First-principles data

SevenNet-l3i5 (machine-learned potential) predicts that CuCoAl2 (P4/mmm) (remark: doubtful: it relaxed to a cell whose proportions differ from the given one's by over 8%) has a B0 of 152 GPa.
DFT-PBEsol predicts that MgTe (Fm-3m) has a θD from the mean sound velocity of 290.6 K.
DFT-PBE gives Li2ScTaRh4 (R-3m) an E_form of -0.59 eV/atom.
DFT-PBE gives defect chalcopyrite CdGa2Te4 an a-axis length of 6.250 Å, a c of 11.99 Å, a ρ_calc of 5.405 g/cm^3, an average distance from each atom to its closest neighbor of 2.700 Å, a minimum distance from Cd to its nearest neighbors of 2.867 Å and a distance from Cd to its farthest first-shell neighbor of 2.867 Å. Experimentally, CdGa2Te4 (I-4) has a = 6.117 Å (thiogallate type) and a density of 5.77 g/cm³ (defect chalcopyrite).
PET-OMat-S+D3(BJ) (machine-learned potential) gives an isolated sheet of ordered In0.5Ga0.5Se (+2% uniaxial strain along the shortest lattice vector) a strain energy Es of 2.107 meV atom⁻¹ and a uniaxial stress as force per unit width (positive for tension) of 1.012 N/m.
DFT-PBE predicts that ordered CdSe0.4Te0.6 (Cm) has a calculated VBM–CBM gap of 0.39 eV. When CdSe0.4Te0.6 (alloy) is measured, the band gap is 1.32 eV (minimum of gap versus composition).
DFT-PBE gives Au10SnBi (C2) (ε = +1.6% along [100], all other strain components zero) an average distance from each atom to its closest neighbor of 2.924 Å, a minimum distance from Sn to its nearest neighbors of 2.955 Å and a distance from Sn to its farthest first-shell neighbor of 3.074 Å.
DFT-PBE predicts that an isolated sheet of TaSnTe4 has an E_form of -0.21 eV/atom.
DFT-PBE predicts that zinc-blende TiC (F-43m) (remark: without LO-TO splitting) has a highest optical phonon frequency at Γ of 547 cm⁻¹.
MS2 gives pyrochlore La2Ti2O7 (Fd-3m) a CBM effective mass of 0.92 m₀.
EAM (force field) gives D022 TiAl3 (I4/mmm) (remark: doubtful: it relaxed to a cell whose proportions differ from the given one's by over 8%) a cell volume per atom of 17.1 Å³/atom.
PET-OMat-S (machine-learned potential) gives PtSi5C5Sn (P3m1) (uniaxial [1-100] strain of +1.6%) a cell volume per atom of 12.7 Å³/atom.
vdW-DF-cx predicts that Be5Zr (P6/mmm) (remark: doubtful: the result may have an error that comes from the set-up or the analysis) has a Hill shear modulus of 121.3 GPa, a VRH Young's modulus of 270.6 GPa, an elastic tensor component C11 of 245.1 GPa, an elastic tensor component C12 of 49.14 GPa, an elastic tensor component C13 of 49.52 GPa and an elastic tensor component C33 of 270.2 GPa.
DFT-PBEsol predicts that MnZnO2 (P3m1) (AFM, alternating (0001) planes) has a cell volume per atom of 12.5 Å³/atom.
DFT-PBE predicts that HfZr2GeO8 (P-4m2) (pressure: 2.5 GPa) has a CBM effective mass of 0.35 m₀.
DFT-r2SCAN predicts that Ru2Rh (C2/c) (uniaxial [001] strain of -2.4%) has a cell volume per atom of 13.5 Å³/atom.